Computed values

We ran r²SCAN on ZrInSn [Cmcm] and found that its magnetic moment per atom is 0.00 μB/atom.